Computed values

quartz-type germanium oxide (0001) surface, 9.5 Å thin film
functional: DFT (PBE)
ionisation energy: 8.23 eV